Calculated properties

According to LDA, LaCoH6 (R-3m) has an electron effective mass of 0.70 m₀.

At the N12 level, CdSiP2 (I-42d) (+1.5% uniaxial strain along [100]) (remark: without LO-TO splitting) shows an ω_max(Γ) of 487 cm^-1.

At the evGW@r2SCAN level, trigonal MgZn2Se3 (P31m) shows a theoretical band gap Eg of 3.43 eV.

According to GGA-PBEsol, pyrite-type SiN2 (under biaxial strain of +2.4% in the (001) plane, other dimensions fixed) has a total (electronic + ionic) dielectric constant of 12.2.

At the r²SCAN level, In4N2PSb (Cm) shows a lowest optical-branch frequency at the BZ center (negative for an imaginary mode) of 44.12 cm^-1.

At the r²SCAN level, tetragonal ZrVSn (P4/nmm) shows a lowest optical-branch frequency at the BZ center (negative for an imaginary mode) of 79.58 cm^-1.

According to r²SCAN, tetragonal LaPdIn3 (I4mm) has a mass density of 7.856 g/cm3, a mean NN distance of 2.792 Å, a unit-cell edge length a of 4.633 Å, a lattice constant c of 11.61 Å and an average Pd-site bond length (5 nearest neighbors) of 2.653 Å.

At the rev-vdW-DF2 level, ZrAuCuIn (F-43m) (on the lattice of ZrIrCuIn) shows a theoretical band gap Eg of 0.00 eV.

At the r²SCAN level, tetragonal Sr2ScO3Cl (P4/nmm) (uniaxial [110] strain of -3%) shows an atomic volume of 16.6 Å³/atom.

According to LDA, tetragonal WPt2Cu (P4/mmm) has a density of states within about 0.2 eV of the Fermi energy of 0.445 states/eV per atom and an average band velocity magnitude at EF of 5.611 10⁵ m/s.

According to LDA, FeSi-type CrSi (remark: without LO-TO splitting) has an ω_max(Γ) of 497 cm^-1.

At the GGA-PBEsol level, tetragonal TaVSi2Sb2 (P4mm) shows a K0 of 146 GPa.